1. Au6Rb4Se3S2 (space group P-62c): r²SCAN+rVV10 magnetic moment 0.00 μ_B/atom
2. GeSiO4 (space group I-4), (100) surface: r2SCAN meta-GGA specific surface energy 1.19 J m-2
3. Ti4MnNiZnMgO12 (space group P1): r²SCAN+U V/N 10.4 Å^3/atom
4. TcTi15S32 (space group Cm): r²SCANh (remark: the magnetic order is undecided) maximum on-site magnetic moment 1.96 μB, μ0M 0.04 T
5. Al2Si4O12 (space group P-1), (001) surface: r²SCAN+rVV10 specific surface energy 0.13 J m-2
6. Sr4CuFe3O12 (space group Im-3m): r²SCAN+U ΔEf -2.05 eV per atom
7. Cs5AsS4Cl2 (space group Amm2): DD-r²SCANH with spin-orbit coupling bandgap difference (lowest direct − fundamental, DD-r2SCANH) 0.03 eV
8. CaSb2F12 (space group P-4m2): HSE06+D3 magnetic moment 0.00 μ_B/atom